La4SnGe [P21/m] by DFT-r2SCAN (remark: metallic, and in good metals electrons carry most of the heat) -> bulk-to-shear modulus ratio 2.13, longitudinal wave speed c_L 3.37 km/s, transverse wave speed c_T 1.81 km/s, Debye velocity 2.02 km/s, Θ_D 190 K, minimum lattice thermal conductivity κ_min 0.39 W/(m·K)
GdZn2 [Imma] by DFT-r2SCAN -> average volume per atom 20.1 Å^3/atom
Ti6VGa [Amm2] by DFT-r2SCAN (remark: metallic, and in good metals electrons carry most of the heat) -> bulk-to-shear modulus ratio 3.26, longitudinal wave speed c_L 5.55 km/s, transverse wave speed c_T 2.59 km/s, Debye velocity 2.91 km/s, Θ_D 339 K, minimum lattice thermal conductivity κ_min 0.91 W/(m·K)
Ca2PdAu [P21/m] by DFT-r2SCAN -> ρλ along the worst axis 30.5 ×10⁻¹⁶ Ω m²
Sc2Ni2Zn [P4/mbm] by DFT-r2SCAN -> average Bader volume per Sc atom 11.0 Å3, average Bader volume per Ni atom 18.8 Å3, average Bader volume per Zn atom 19.4 Å3
Sr3CaAg2 [C2/m] by DFT-r2SCAN -> theoretical band gap E_g 0.00 eV
Rb5O2Cl2 [C2/m] by DFT-HSE06 -> theoretical band gap E_g 0.00 eV
RbBr6Cl [P1] by r2SCAN+rVV10 shifted to the HSE06 gap -> n(0) 2.12, optical dielectric constant 4.49, optical constant n at 589 nm 2.31, long-wavelength birefringence 1.008, optical anisotropy Δn (589 nm) 1.321, photon energy at which the direct absorption coefficient reaches 1 μm⁻¹ 3.06 eV
CuClF2 [P-1] by r2SCAN+rVV10 -> in-plane electron effective mass 12 m_e, electron DOS mass m_de 12 m_e, effective density of states for electrons at room temperature 1e+21 per cm³, energy difference from the first conduction band to the next with the same spin 0.00 eV, energy offset to the CBM of the other spin channel 0.89 eV, hole effective mass m_h* 2.1 m_e
LaRh2B2N [I4/mmm] by DFT-r2SCAN -> imaginary part of the interband dielectric function at 0.5 eV 3.2, imaginary part of the interband dielectric function at 0.75 eV 4.9, imaginary part of the interband dielectric function at 1 eV 4.8, imaginary part of the interband dielectric function at 1.25 eV 5.4, imaginary part of the interband dielectric function at 1.5 eV 11, imaginary part of the interband dielectric function at 2 eV 17
MgV6O5F19 [P1] by r2SCAN+U+rVV10 -> average Bader volume per Mg atom 4.9 Å3, average Bader volume per V atom 6.5 Å3, average Bader volume per O atom 14.0 Å3, average Bader volume per F atom 14.2 Å3
AuSnAsTe3 [P21/m] by r2SCAN+rVV10 -> electron DOS mass m_de 0.57 m_e, effective density of states for electrons at room temperature 1.1e+19 per cm³, energy of the next conduction band above the lowest one 0.49 eV, hole effective mass m_h* 0.30 m_e, hole density-of-states effective mass 1.4 m_e, 300 K effective density of valence-band states N_V 4.2e+19 per cm³